{"compound": "gaseous C2H5I", "system": "name: iodoethane", "method": "ωB97M-V//ωB97X-D3(BJ)", "I(5p) character of the attached electron's orbital after anion fragmentation [%]": 99, "RMS radius of the excess-electron orbital in the fragmented anion [Å]": 1.6}